Simulation summary

SevenNet-0 (machine-learned potential) gives intermetallic V₆SnPb (Pm3̄) (same cell size and shape as V₆AlSn) a shear modulus (VRH average) of 43.98 GPa, a polycrystalline Young's modulus (Hill) of 122.5 GPa, a single-crystal elastic constant C11 of 271.8 GPa, a single-crystal elastic constant C12 of 149.0 GPa, a single-crystal elastic constant C44 of 35.09 GPa and a νH of 0.393.
MACE-MPA-0 (machine-learned potential) predicts that intermetallic NbNi₂Al₅ (I4/mmm) has a shear modulus (VRH average) of 92.94 GPa, a polycrystalline Young's modulus (Hill) of 231.0 GPa, a single-crystal elastic constant C11 of 244.6 GPa, a single-crystal elastic constant C12 of 78.31 GPa, a single-crystal elastic constant C13 of 107.8 GPa and a single-crystal elastic constant C33 of 279.6 GPa.
PET-OMAD-S (machine-learned potential) gives CsKNa2Cd4P4 (I4mm) a shear modulus (VRH average) of 12.79 GPa, a polycrystalline Young's modulus (Hill) of 31.91 GPa, a single-crystal elastic constant C11 of 57.21 GPa, a single-crystal elastic constant C12 of 25.69 GPa, a single-crystal elastic constant C13 of 12.54 GPa and a single-crystal elastic constant C33 of 16.90 GPa.
PET-OMAD-S+D3(BJ) (machine-learned potential) gives ZnBe₃Te₃S (Ima2) a shear modulus (VRH average) of 37.26 GPa, a polycrystalline Young's modulus (Hill) of 94.25 GPa, a highest Γ-point phonon frequency of the simulation cell of 545.3 1/cm, a total energy with respect to the R3m-ordered phase of 4.260 meV atom⁻¹, a νH of 0.265 and a longitudinal acoustic velocity (polycrystalline average) of 4.775 km/s.
SevenNet-l3i5 (machine-learned potential) gives the hafnium nickel sulfide HfNi₄S₄ (I4̄2m) a shear modulus (VRH average) of 15.68 GPa, a polycrystalline Young's modulus (Hill) of 44.58 GPa, a single-crystal elastic constant C11 of 118.5 GPa, a single-crystal elastic constant C12 of 65.94 GPa, a single-crystal elastic constant C13 of 90.37 GPa and a single-crystal elastic constant C33 of 144.6 GPa.
r²SCAN predicts that the potassium copper cobalt hydride K₂CuCoH₆ (P3̄m1) has a shear modulus (VRH average) of 17.18 GPa, a polycrystalline Young's modulus (Hill) of 43.47 GPa, a single-crystal elastic constant C11 of 49.15 GPa, a single-crystal elastic constant C12 of 15.45 GPa and a single-crystal elastic constant C13 of 1.94 GPa.
rev-vdW-DF2 predicts that ZnTeSe₂ (C2/m) (same cell size and shape as HgTeSe₂) has a shear modulus (VRH average) of 10.59 GPa, a polycrystalline Young's modulus (Hill) of 24.40 GPa and a νH of 0.152.
r²SCAN predicts that IrAsTe (Pmn21) has a shear modulus (VRH average) of 88.26 GPa, a polycrystalline Young's modulus (Hill) of 220.1 GPa, a νH of 0.247, a longitudinal acoustic velocity (polycrystalline average) of 4.983 km/s and a transverse elastic wave velocity in the polycrystal of 2.890 km/s.
GGA-PBEsol predicts that the zinc manganese titanium oxide ZnMn₂TiO₆ (R3) has a shear modulus (VRH average) of 64.38 GPa, a polycrystalline Young's modulus (Hill) of 172.2 GPa, a single-crystal elastic constant C11 of 308.8 GPa, a single-crystal elastic constant C12 of 140.6 GPa, a single-crystal elastic constant C13 of 113.8 GPa and a single-crystal elastic constant C33 of 246.8 GPa.
EAM (force field) predicts that intermetallic Co₂PtFe₄ (I4mm) (remark: doubtful: it relaxed to a cell whose proportions differ from the given one's by over 8%) has a shear modulus (VRH average) of 77.57 GPa, a polycrystalline Young's modulus (Hill) of 206.4 GPa, a νH of 0.331, a longitudinal acoustic velocity (polycrystalline average) of 5.284 km/s, a transverse elastic wave velocity in the polycrystal of 2.659 km/s and an elastic-constant Debye temperature TD of 392.2 K.
MACE-MPA-0 (machine-learned potential) gives the lithium palladium antimonide LiPd₂Sb (Fm3̄m) a shear modulus (VRH average) of 28.82 GPa, a polycrystalline Young's modulus (Hill) of 78.58 GPa, a single-crystal elastic constant C11 of 110.6 GPa, a single-crystal elastic constant C12 of 88.45 GPa, a single-crystal elastic constant C44 of 53.49 GPa and a νH of 0.363.
SevenNet-0 (machine-learned potential) predicts that intermetallic Ir₅Al₇ (P3m1) has a shear modulus (VRH average) of 53.13 GPa, a polycrystalline Young's modulus (Hill) of 147.9 GPa, a single-crystal elastic constant C11 of 272.1 GPa, a single-crystal elastic constant C12 of 192.8 GPa, a single-crystal elastic constant C13 of 183.0 GPa and a single-crystal elastic constant C33 of 423.8 GPa.
SevenNet-0 (machine-learned potential) predicts that intermetallic Ta₂Ag₉Ni (P4/mmm) (remark: doubtful: it relaxed to a cell whose proportions differ from the given one's by over 8%) has a shear modulus (VRH average) of 19.07 GPa, a polycrystalline Young's modulus (Hill) of 54.02 GPa, a single-crystal elastic constant C11 of 128.1 GPa, a single-crystal elastic constant C12 of 92.17 GPa, a single-crystal elastic constant C13 of 103.2 GPa and a single-crystal elastic constant C33 of 112.8 GPa.
PET-MAD-S 1.6 (machine-learned potential) predicts that Ti3Ir2PdGaAl2 (Amm2) has a shear modulus (VRH average) of 83.51 GPa, a polycrystalline Young's modulus (Hill) of 213.9 GPa, a νH of 0.281, a longitudinal acoustic velocity (polycrystalline average) of 5.474 km/s, a transverse elastic wave velocity in the polycrystal of 3.024 km/s and an elastic-constant Debye temperature TD of 403.9 K.
r2SCAN+D3(BJ) predicts that the tin sulfide SnS₂ (R3̄m) (same cell size and shape as SnSe₂) has a shear modulus (VRH average) of 12.52 GPa, a polycrystalline Young's modulus (Hill) of 28.34 GPa, a single-crystal elastic constant C11 of 85.73 GPa, a single-crystal elastic constant C12 of 18.26 GPa and a single-crystal elastic constant C13 of -1.14 GPa.
rVV10 gives C₂₄H₁₅F₆O₈BiS₈ (P1̄) a shear modulus (VRH average) of 8.58 GPa, a polycrystalline Young's modulus (Hill) of 23.12 GPa and a νH of 0.347.